N2H2O2 (C2/c): theory against experiment

Formation energy. Calculations give -0.301 eV/atom with rev-vdW-DF2. In the lab it is -89.5 kJ/mol, or -0.155 eV/atom (formation enthalpy, solid, 298.15 K, nitroazane).